First-principles data

SOGGA11 predicts that trigonal GaTl2La3 in P-3m1, trigonal (remark: doubtful: the cell isn't fully relaxed) has a volume of 30.0 Å³/atom.
r2SCAN-L gives cubic Cu4AgTi in F-43m, cubic a volume of 13.4 Å³/atom.